DFT results

decomposition of adsorbed CH$_2$CCHC to adsorbed CH$_2$C and adsorbed CHC on the Ir(111) surface | RPBE//rev-vdW-DF2 | activation energy from the adsorbed reactant: 1.47 eV
dissociation of Al(CH3CH(CH2)CH3)Cl2* into AlCl2* and CH3CH(CH2)CH3* on Al-terminated RuAl(100) | rev-vdW-DF2 (remark: this method missed its lab check) | activation energy from the adsorbed reactant: 1.13 eV | transition-state level on the energy profile, with the gas-phase reactant as zero: -1.22 eV
reaction MoCp(CO)2(NO)* → Mo(cyclo[CCHCHCHCH])(CO)2(NO)* + H* on Mo(110) precovered with 1.7 (Cp) per nm², 1.75 nm² cell | RPBE//rev-vdW-DF2 (remark: an adsorbed state may be short-lived; it may split as it lands; the barrier may be too high, as the path starts above the reactants' lowest state) | activation energy from the adsorbed reactant: 2.68 eV
the reaction AlH3(N(CH3)3)* → AlH3* + N(CH3)3* on Rh(111) | r²SCAN+rVV10//rev-vdW-DF2 (remark: the same calculation in rev-vdW-DF2 missed its lab check; it probably has a faster way to split; the slab's lower magnetic state isn't used) | activation energy from the adsorbed reactant: 1.61 eV | transition-state level on the energy profile, with the gas-phase reactant as zero: -3.04 eV
the reaction CC(O)O* → CO2* + C* on Cu(111) | rev-vdW-DF2 (remark: this method missed its lab check) | activation energy from the adsorbed reactant: 0.76 eV
CH$_3$CH$_2$CH$_2$* → CH$_3$CH$_2$CH* + H* on Co(0001) | optB88-vdW//rev-vdW-DF2 (remark: the same calculation in rev-vdW-DF2 missed its lab check) | activation energy from the adsorbed reactant: 0.49 eV
reaction Ru(cymene)(chd)* → Ru(cyclo[C(CH(CH3)2)CHCHC(CH2)CHCH])(chd)* + H* on Ru(0001) precovered with 10.1 H per nm², 1.59 nm² cell, chd: 1,3-cyclohexadiene, cymene: p-cymene | r²SCAN+rVV10//rev-vdW-DF2 (remark: the same calculation in rev-vdW-DF2 missed its lab check on clean surfaces' barriers; the search may have missed a lower arrangement of the layer) | activation energy from the adsorbed reactant: 0.39 eV | coverage-induced shift of the transition-state energy from its clean-surface value, both relative to the gas phase: 0.47 eV
surface decomposition of CH$_3$OH* to CH$_3$O* + H* on the Si termination of tetragonal-phase MoSi$_2$(112) | optB88-vdW//rev-vdW-DF2 (remark: the same calculation in rev-vdW-DF2 missed its lab check) | activation energy from the adsorbed reactant: 0.43 eV | transition-state level on the energy profile, with the gas-phase reactant as zero: -0.28 eV